Simulation summary

| Crystal | System | Functional | Remark | Bonded O–Si distance [Å] | O–Si(ads) bond length [Å] |
|---|---|---|---|---|---|
| α-cristobalite SiO2(101) with 4.9 single silanols per nm² | surface O atom (bonded to Si, and to Si of the adsorbate; 0.3 Å below the adsorbate-free surface's top heavy atom) beside the adsorbed product of the step O-SiHMe(OEt)* + O3 → O-SiMe(OEt)(OOOH)* (earlier: SiHMe(OEt)2 binds at O-H and loses OEt as EtOH), coverage 0.61 per nm² | r2SCAN+rVV10 | the product may have lower forms | 1.61 | 1.61 |